Calculated properties

| formula | space group | system | functional | distance from the Pt atom to its nearest neighbour, N (charge -1) [Å] | displacement of the Pt atom from the lattice site (charge -1) [Å] | distance from the Pt atom to its nearest neighbour, N (charge -2) [Å] | displacement of the Pt atom from the lattice site (charge -2) [Å] | distance from the Pt atom to its nearest neighbour, N (charge -3) [Å] | displacement of the Pt atom from the lattice site (charge -3) [Å] |
|---|---|---|---|---|---|---|---|---|---|
| InAl7N8 | Cm | Pt on In's site, an ordered alloy | r2SCAN meta-GGA | 2.06 | 0.34 | 2.06 | 0.52 | 2.08 | 0.58 |